Within ωB97M-V/SMD//B3LYP-D4, aqueous F⁻ attack on cluster-modeled low-k organosilicate (Si(CH3)3-OSiH3) with Si-O bond rupture (associative pathway, 3 additional explicit waters, etchant concentration 1 mol/L) (remark: this method missed its lab check) is found to have an in vacuo electronic energy contribution to the free energy of activation at 25 °C of -38.7 kJ/mol, an implicit solvation term in ΔG‡ (25 °C) of 54.7 kJ/mol, a ΔZPVE term in ΔG‡ (25 °C) of 11.0 kJ/mol, a thermal enthalpy term in the activation free energy at 25 °C of -2.8 kJ/mol and a ΔG‡ − ΔH‡ at 25 °C (entropic term, −TΔS‡) of 61.6 kJ/mol.

HF2⁻-induced splitting of Si(CH3)3-NHSiH3 (SiCN model cluster) at its Si–N bond under aqueous conditions (associative pathway, 3 additional explicit waters, etchant concentration 1 mol/L) was studied in ωB97M-V/SMD//B3LYP-D4 (remark: this method missed its lab check; ωB97M-V's Si-N barriers are far below those from measured etch rates), where its in vacuo electronic energy contribution to the free energy of activation at 25 °C equals 53.4 kJ/mol, its implicit solvation term in ΔG‡ (25 °C) equals -40.5 kJ/mol, its ΔZPVE term in ΔG‡ (25 °C) equals 13.7 kJ/mol, its thermal enthalpy term in the activation free energy at 25 °C equals 1.3 kJ/mol and its ΔG‡ − ΔH‡ at 25 °C (entropic term, −TΔS‡) equals 48.7 kJ/mol.

Within ωB97M-V/SMD//B3LYP-D4, rupture of the Si–O linkage of Si(OH)F2-OSiH3 (a molecular model of SiO2) on attack by HF together with H3PO4 in water (3 additional explicit water molecules, 1 M preassociated etchant, associative pathway) (remark: this method missed its lab check) is found to have an in vacuo electronic energy contribution to the free energy of activation at 25 °C of -49.9 kJ/mol, an implicit solvation term in ΔG‡ (25 °C) of 19.3 kJ/mol, a ΔZPVE term in ΔG‡ (25 °C) of 16.1 kJ/mol, a thermal enthalpy term in the activation free energy at 25 °C of -3.9 kJ/mol and a ΔG‡ − ΔH‡ at 25 °C (entropic term, −TΔS‡) of 64.4 kJ/mol.

Within ωB97M-V/SMD//B3LYP-D4, the rupture of the Si–N linkage of Si(NHSiH3)F2–NHSiH3 (a molecular model of silicon nitride) on reaction with the F⁻ ion in water (associative pathway, 3 additional explicit waters, etchant concentration 1 mol/L) (remark: this method missed its lab check; ωB97M-V's Si-N barriers are far below those from measured etch rates) is found to have an in vacuo electronic energy contribution to the free energy of activation at 25 °C of 50.0 kJ/mol, an implicit solvation term in ΔG‡ (25 °C) of 17.1 kJ/mol, a ΔZPVE term in ΔG‡ (25 °C) of -2.7 kJ/mol, a thermal enthalpy term in the activation free energy at 25 °C of -1.3 kJ/mol and a ΔG‡ − ΔH‡ at 25 °C (entropic term, −TΔS‡) of 0.2 kJ/mol.

low-k OSG hydrolysis in water with NH3 assisting (cluster Si(OSiH3)3-CH3, Si-C bond broken) (associative pathway, 3 additional explicit waters, etchant concentration 1 mol/L) was studied in ωB97M-V/SMD//B3LYP-D4 (remark: this method missed its lab check), where its in vacuo electronic energy contribution to the free energy of activation at 25 °C equals 123.0 kJ/mol, its implicit solvation term in ΔG‡ (25 °C) equals -21.7 kJ/mol, its ΔZPVE term in ΔG‡ (25 °C) equals 6.4 kJ/mol, its thermal enthalpy term in the activation free energy at 25 °C equals -4.7 kJ/mol and its ΔG‡ − ΔH‡ at 25 °C (entropic term, −TΔS‡) equals 66.9 kJ/mol.

Within ωB97M-V/SMD//B3LYP-D4, the breaking of the B-O bond in a cluster model of B2O3, B(OH)2-OB(OH)2, on reaction with F⁻ in the aqueous phase (associative pathway, 3 additional explicit waters, etchant concentration 1 mol/L) (remark: this method missed its lab check) is found to have an in vacuo electronic energy contribution to the free energy of activation at 25 °C of -62.7 kJ/mol, an implicit solvation term in ΔG‡ (25 °C) of 64.3 kJ/mol, a ΔZPVE term in ΔG‡ (25 °C) of 8.4 kJ/mol, a thermal enthalpy term in the activation free energy at 25 °C of -3.0 kJ/mol and a ΔG‡ − ΔH‡ at 25 °C (entropic term, −TΔS‡) of 60.8 kJ/mol.

the Si(OH)2F-OSi(OH)3 + 2 HF reaction (aqueous, Si-O cleavage, SiO2 cluster model) (3 additional explicit water molecules, 1 M preassociated etchant, associative pathway) was studied in ωB97M-V/SMD//B3LYP-D4 (remark: this method missed its lab check), where its in vacuo electronic energy contribution to the free energy of activation at 25 °C equals -28.5 kJ/mol, its implicit solvation term in ΔG‡ (25 °C) equals -4.3 kJ/mol, its ΔZPVE term in ΔG‡ (25 °C) equals 12.0 kJ/mol, its thermal enthalpy term in the activation free energy at 25 °C equals -5.7 kJ/mol and its ΔG‡ − ΔH‡ at 25 °C (entropic term, −TΔS‡) equals 69.0 kJ/mol.

the aqueous cleavage of the Si-O bond of Si(OH)3-OHf(OH)3 (a cluster model of a silicate of Hf) by OH⁻ (3 further explicit waters, etchant at 1 mol/L, associative path) was studied in ωB97M-V/SMD//B3LYP-D4 (remark: this method missed its lab check; the metal has fewer neighbors than in many solids, so may react far more easily than its film; the metal may hold too few waters; forms with a further bridge, which can be much lower, were left out), where its in vacuo electronic energy contribution to the free energy of activation at 25 °C equals 75.8 kJ/mol, its implicit solvation term in ΔG‡ (25 °C) equals 7.4 kJ/mol, its ΔZPVE term in ΔG‡ (25 °C) equals -4.7 kJ/mol, its thermal enthalpy term in the activation free energy at 25 °C equals -0.2 kJ/mol and its ΔG‡ − ΔH‡ at 25 °C (entropic term, −TΔS‡) equals 0.3 kJ/mol.

ethylenediamine-mediated hydrolysis of the organosilicate low-k model compound SiF3–CH3 at its Si–C bond in aqueous medium (associative pathway, 3 additional explicit waters, etchant concentration 1 mol/L) was studied in ωB97M-V/SMD//B3LYP-D4 (remark: this method missed its lab check), where its in vacuo electronic energy contribution to the free energy of activation at 25 °C equals 169.6 kJ/mol, its implicit solvation term in ΔG‡ (25 °C) equals -34.3 kJ/mol, its ΔZPVE term in ΔG‡ (25 °C) equals -6.3 kJ/mol, its thermal enthalpy term in the activation free energy at 25 °C equals -5.6 kJ/mol and its ΔG‡ − ΔH‡ at 25 °C (entropic term, −TΔS‡) equals 13.4 kJ/mol.

Within ωB97M-V/SMD//B3LYP-D4, Si-N bond breaking by H2O (HF-assisted, aqueous, Si3N4 cluster model Si(OH)3-NHSiH3) (associative pathway, 3 additional explicit waters, etchant concentration 1 mol/L) (remark: this method missed its lab check; ωB97M-V's Si-N barriers are far below those from measured etch rates) is found to have an in vacuo electronic energy contribution to the free energy of activation at 25 °C of 78.7 kJ/mol, an implicit solvation term in ΔG‡ (25 °C) of -14.9 kJ/mol, a ΔZPVE term in ΔG‡ (25 °C) of -6.0 kJ/mol, a thermal enthalpy term in the activation free energy at 25 °C of -2.1 kJ/mol and a ΔG‡ − ΔH‡ at 25 °C (entropic term, −TΔS‡) of 3.0 kJ/mol.

rupture of the silicon–carbon bond of the low-k organosilicate model compound SiF3-CH3 by HF in an aqueous medium (associative pathway, 6 additional explicit waters, etchant concentration 1 mol/L) was studied in ωB97M-V/SMD//B3LYP-D4 (remark: this method missed its lab check), where its in vacuo electronic energy contribution to the free energy of activation at 25 °C equals 177.2 kJ/mol, its implicit solvation term in ΔG‡ (25 °C) equals -102.4 kJ/mol, its ΔZPVE term in ΔG‡ (25 °C) equals 6.7 kJ/mol, its thermal enthalpy term in the activation free energy at 25 °C equals -2.8 kJ/mol and its ΔG‡ − ΔH‡ at 25 °C (entropic term, −TΔS‡) equals 61.4 kJ/mol.

Within ωB97M-V/SMD//B3LYP-D4, the aqueous cleavage of the Si-Si bond of Si(OH)3-SiH3 (a cluster model of silicon) by HF with HCl (3 further explicit waters, etchant at 1 mol/L, its parts already together, associative path) (remark: this method missed its lab check) is found to have an in vacuo electronic energy contribution to the free energy of activation at 25 °C of 46.6 kJ/mol, an implicit solvation term in ΔG‡ (25 °C) of -28.6 kJ/mol, a ΔZPVE term in ΔG‡ (25 °C) of 17.6 kJ/mol, a thermal enthalpy term in the activation free energy at 25 °C of -0.9 kJ/mol and a ΔG‡ − ΔH‡ at 25 °C (entropic term, −TΔS‡) of 54.8 kJ/mol.

Within ωB97M-V/SMD//B3LYP-D4, Ga-N bond breaking by HF(aq) in GaN modeled as a GaCl2(H2O)-NH2 cluster (3 additional explicit waters, etchant concentration 1 mol/L, via initial coordination of the entering group to the metal) (remark: this method missed its lab check; the metal has fewer neighbors than in many solids, so may react far more easily than its film; the metal may hold too few waters; ωB97M-V's barriers on metals are below measured ones) is found to have an in vacuo electronic energy contribution to the free energy of activation at 25 °C of -59.0 kJ/mol, an implicit solvation term in ΔG‡ (25 °C) of 53.7 kJ/mol, a ΔZPVE term in ΔG‡ (25 °C) of 3.4 kJ/mol, a thermal enthalpy term in the activation free energy at 25 °C of 1.0 kJ/mol and a ΔG‡ − ΔH‡ at 25 °C (entropic term, −TΔS‡) of 49.1 kJ/mol.

the aqueous oxidation of the Si-Si bond of SiH-Si under the dimer of a nine-atom cage cut from Si(100) and capped with H (a cluster model of silicon) by H2O2 (multistep oxidation in 1 M etchant with 3 extra explicit solvent waters) was studied in ωB97M-V/SMD//B3LYP-D4 (remark: this method missed its lab check), where its in vacuo electronic energy contribution to the free energy of activation at 25 °C equals 70.1 kJ/mol, its implicit solvation term in ΔG‡ (25 °C) equals 12.3 kJ/mol, its ΔZPVE term in ΔG‡ (25 °C) equals -3.7 kJ/mol, its thermal enthalpy term in the activation free energy at 25 °C equals -1.3 kJ/mol and its ΔG‡ − ΔH‡ at 25 °C (entropic term, −TΔS‡) equals 54.9 kJ/mol.

the aqueous cleavage of the Si-O bond of Si(OSi(OH)3)(OH)2-OSi(OH)3 (a cluster model of SiO2) by HF2⁻ (associative pathway, 3 additional explicit waters, etchant concentration 1 mol/L) was studied in ωB97M-V/SMD//B3LYP-D4 (remark: this method missed its lab check), where its in vacuo electronic energy contribution to the free energy of activation at 25 °C equals -18.5 kJ/mol, its implicit solvation term in ΔG‡ (25 °C) equals 49.8 kJ/mol, its ΔZPVE term in ΔG‡ (25 °C) equals 3.9 kJ/mol, its thermal enthalpy term in the activation free energy at 25 °C equals -5.4 kJ/mol and its ΔG‡ − ΔH‡ at 25 °C (entropic term, −TΔS‡) equals 12.7 kJ/mol.

Within ωB97M-V/SMD//B3LYP-D4, the aqueous cleavage of the Si-F bond of Si(OSiH3)2(OH)-F (a cluster model of fluorinated SiO2) by acid hydrolysis with H3O⁺ (associative pathway, 3 additional explicit waters, etchant concentration 1 mol/L) (remark: this method missed its lab check; probably too high, as the hydronium must stay beside the bond) is found to have an in vacuo electronic energy contribution to the free energy of activation at 25 °C of 7.8 kJ/mol, an implicit solvation term in ΔG‡ (25 °C) of 29.8 kJ/mol, a ΔZPVE term in ΔG‡ (25 °C) of -0.3 kJ/mol, a thermal enthalpy term in the activation free energy at 25 °C of -1.8 kJ/mol and a ΔG‡ − ΔH‡ at 25 °C (entropic term, −TΔS‡) of 56.0 kJ/mol.

the Si(NH2)-NH + HF/H3O⁺ reaction (aq, Si–N cleavage, corner site of the Si4(NH)6 cage model of silicon nitride, other corners bearing H) (direct mechanism with no adduct intermediate, 3 additional explicit waters, preformed etchant complex at 1 mol/L) was studied in ωB97M-V/SMD//B3LYP-D4 (remark: this method missed its lab check; ωB97M-V's Si-N barriers are far below those from measured etch rates), where its in vacuo electronic energy contribution to the free energy of activation at 25 °C equals -19.9 kJ/mol, its implicit solvation term in ΔG‡ (25 °C) equals 32.5 kJ/mol, its ΔZPVE term in ΔG‡ (25 °C) equals -1.7 kJ/mol, its thermal enthalpy term in the activation free energy at 25 °C equals -2.1 kJ/mol and its ΔG‡ − ΔH‡ at 25 °C (entropic term, −TΔS‡) equals 4.6 kJ/mol.

the aqueous hydrolysis of the germanium model compound GeH2(OH)-GeH3 at the Ge-Ge bond (model with 3 extra explicit waters, reacting directly in pure water without forming an adduct) was studied in ωB97M-V/SMD//B3LYP-D4 (remark: this method missed its lab check; ωB97M-V's barriers for Ge and SiGe are far above those from measured etch rates), where its in vacuo electronic energy contribution to the free energy of activation at 25 °C equals 195.1 kJ/mol, its implicit solvation term in ΔG‡ (25 °C) equals -86.7 kJ/mol, its ΔZPVE term in ΔG‡ (25 °C) equals -1.0 kJ/mol, its thermal enthalpy term in the activation free energy at 25 °C equals 0.0 kJ/mol and its ΔG‡ − ΔH‡ at 25 °C (entropic term, −TΔS‡) equals 39.1 kJ/mol.

Within ωB97M-V/SMD//B3LYP-D4, the aqueous cleavage of the Si-O bond of Si(OSiH3)(OH)2-OSiH3 (a cluster model of SiO2) by OH⁻ with N(CH3)4⁺ (3 further explicit waters, etchant at 1 mol/L, its parts already together, associative path) (remark: this method missed its lab check) is found to have an in vacuo electronic energy contribution to the free energy of activation at 25 °C of 61.0 kJ/mol, an implicit solvation term in ΔG‡ (25 °C) of -18.0 kJ/mol, a ΔZPVE term in ΔG‡ (25 °C) of 4.2 kJ/mol, a thermal enthalpy term in the activation free energy at 25 °C of -7.5 kJ/mol and a ΔG‡ − ΔH‡ at 25 °C (entropic term, −TΔS‡) of 17.8 kJ/mol.

Within ωB97M-V/SMD//B3LYP-D4, the aqueous cleavage of the Ge-H bond of GeH(GeH3)2-H (a cluster model of germanium) by HF (4 further explicit waters, etchant at 1 mol/L, direct path with no adduct) (remark: this method missed its lab check; ωB97M-V's barriers for Ge and SiGe are far above those from measured etch rates) is found to have an in vacuo electronic energy contribution to the free energy of activation at 25 °C of 113.5 kJ/mol, an implicit solvation term in ΔG‡ (25 °C) of -23.4 kJ/mol, a ΔZPVE term in ΔG‡ (25 °C) of -3.0 kJ/mol, a thermal enthalpy term in the activation free energy at 25 °C of 0.2 kJ/mol and a ΔG‡ − ΔH‡ at 25 °C (entropic term, −TΔS‡) of 55.5 kJ/mol.

the aqueous cleavage of the Si-O bond of Si(OSi(OH)3)2F-OSi(OH)3 (a cluster model of SiO2) by water (microsolvated by 3 additional waters, in pure water, associative channel) was studied in ωB97M-V/SMD//B3LYP-D4 (remark: this method missed its lab check), where its in vacuo electronic energy contribution to the free energy of activation at 25 °C equals 102.4 kJ/mol, its implicit solvation term in ΔG‡ (25 °C) equals -41.2 kJ/mol, its ΔZPVE term in ΔG‡ (25 °C) equals -5.7 kJ/mol, its thermal enthalpy term in the activation free energy at 25 °C equals -3.7 kJ/mol and its ΔG‡ − ΔH‡ at 25 °C (entropic term, −TΔS‡) equals 7.9 kJ/mol.

the aqueous cleavage of the Si-O bond of C8H24O4Si4 (SMILES C[Si]1(C)O[Si](C)(C)O[Si:1](C)(C)[O:2][Si](C)(C)O1, between its mapped atoms) by OH⁻ (associative pathway, 3 additional explicit waters, etchant concentration 1 mol/L) was studied in ωB97M-V/SMD//B3LYP-D4 (remark: this method missed its lab check), where its in vacuo electronic energy contribution to the free energy of activation at 25 °C equals -55.0 kJ/mol, its implicit solvation term in ΔG‡ (25 °C) equals 58.5 kJ/mol, its ΔZPVE term in ΔG‡ (25 °C) equals 17.0 kJ/mol, its thermal enthalpy term in the activation free energy at 25 °C equals -4.3 kJ/mol and its ΔG‡ − ΔH‡ at 25 °C (entropic term, −TΔS‡) equals 66.8 kJ/mol.

the wet-chemical oxidation of the Ge-Si bond in native-oxide-capped SiGe (Ge(OSiH3)2(SiH3)-SiH3 cluster) by aqueous H2O2 (multistep oxidation in 1 M etchant with 3 extra explicit solvent waters) was studied in ωB97M-V/SMD//B3LYP-D4 (remark: this method missed its lab check; ωB97M-V's barriers for Ge and SiGe are far above those from measured etch rates), where its in vacuo electronic energy contribution to the free energy of activation at 25 °C equals 21.8 kJ/mol, its implicit solvation term in ΔG‡ (25 °C) equals 22.3 kJ/mol, its ΔZPVE term in ΔG‡ (25 °C) equals 0.2 kJ/mol, its thermal enthalpy term in the activation free energy at 25 °C equals 0.7 kJ/mol and its ΔG‡ − ΔH‡ at 25 °C (entropic term, −TΔS‡) equals 50.4 kJ/mol.

Within ωB97M-V/SMD//B3LYP-D4, Ge–Si scission by OH⁻(aq) in SiGe underneath its native oxide (cluster model: Ge(OSiH3)2(SiH3)-SiH3) (associative pathway, 3 additional explicit waters, etchant concentration 1 mol/L) (remark: this method missed its lab check; rough, as its top isn't a saddle; ωB97M-V's barriers for Ge and SiGe are far above those from measured etch rates) is found to have an in vacuo electronic energy contribution to the free energy of activation at 25 °C of 92.2 kJ/mol, an implicit solvation term in ΔG‡ (25 °C) of -5.7 kJ/mol, a ΔZPVE term in ΔG‡ (25 °C) of -8.8 kJ/mol, a thermal enthalpy term in the activation free energy at 25 °C of 1.2 kJ/mol and a ΔG‡ − ΔH‡ at 25 °C (entropic term, −TΔS‡) of -4.8 kJ/mol.